Calculated properties

We ran HSE06 on LiRaF3 (space group P4/nmm) (remark: without LO-TO splitting) and found that its top zone-centre optical mode is 551 cm-1.
We ran r2SCAN, from the Fermi surface on RhTi2 (space group #139) and found that its ⟨ω_p⟩ is 3.98 eV.